(Ta$_{2}$O$_{5}$)$_{0.504}$(HfO$_{2}$)$_{0.496}$ glass | r²SCAN+rVV10 (remark: a learned potential made the glass) | dens. 7.990 g/cc | tensile modulus 101 GPa | average cation coordination number 5.93 | bond length (mean) 2.019 Å | energy of formation from the elements -3.23 eV/atom
Si$_{37}$Te$_{40}$Se$_{23}$ glass (at.%) | r²SCAN (remark: a learned potential made the glass) | zero-frequency dielectric constant 8.66
(B$_{2}$O$_{3}$)$_{0.426}$(SiO$_{2}$)$_{0.361}$(Al$_{2}$O$_{3}$)$_{0.148}$(La$_{2}$O$_{3}$)$_{0.066}$ glass | r²SCAN+rVV10 (remark: a learned potential made the glass) | dens. 2.543 g/cc | tensile modulus 52.2 GPa | average cation coordination number 3.83 | bond length (mean) 1.701 Å | energy of formation from the elements -2.85 eV/atom
In$_{6}$Sb$_{60}$Te$_{29}$Se$_{5}$ glass (at.%) | r²SCAN with HSE06's shift (remark: a learned potential made the glass) | refractive index at a wavelength of 1550 nm 5.842
Ge$_{32}$Sb$_{15}$Te$_{25}$Se$_{28}$ glass (at.%) | r²SCAN with HSE06's shift (remark: a learned potential made the glass; this method failed a lab check: Tauc gap, between like materials) | calculated E$_{g}$ (Tauc) 0.622 eV
HfO$_{2}$-ZrO$_{2}$ glass (molar ratio 93:7) | r²SCAN with HSE06's shift (remark: a learned potential made the glass) | calculated E$_{g}$ (Tauc) 5.39 eV | refractive index at a wavelength of 633 nm 2.104
glassy Fe$_{60}$Hf$_{18}$B$_{22}$ (at.%) | r²SCAN (remark: a learned potential made the glass) | dens. 9.407 g/cc | mean coordination 11.9 | bond length (mean) 2.560 Å | energy of formation from the elements -0.0698 eV/atom
(Ta$_{2}$O$_{5}$)$_{0.343}$(HfO$_{2}$)$_{0.54}$(Nb$_{2}$O$_{5}$)$_{0.117}$ glass | r²SCAN with HSE06's shift (remark: a learned potential made the glass) | calculated E$_{g}$ (Tauc) 4.42 eV | refractive index at a wavelength of 633 nm 2.144
SiO$_{2}$–GeO$_{2}$ glass (89 mol% SiO$_{2}$, 11 mol% GeO$_{2}$) | r²SCAN+rVV10 (remark: a learned potential made the glass) | dens. 2.391 g/cc | tensile modulus 65.4 GPa | average cation coordination number 4.00 | bond length (mean) 1.635 Å | energy of formation from the elements -2.83 eV/atom
Hf$_{0.59}$Al$_{0.41}$O$_{1.37}$N$_{0.28}$ glass | r²SCAN (remark: a learned potential made the glass) | zero-frequency dielectric constant 16.9
amorphous Al57Ti37Ta6 oxide | r²SCAN+rVV10 (remark: a learned potential made the glass) | dens. 3.923 g/cc | tensile modulus 136 GPa | average cation coordination number 5.03 | bond length (mean) 1.876 Å | energy of formation from the elements -3.23 eV/atom
SiO$_{2}$–GeO$_{2}$ glass (81 mol% SiO$_{2}$, 19 mol% GeO$_{2}$) | r²SCAN (remark: a learned potential made the glass) | zero-frequency dielectric constant 4.30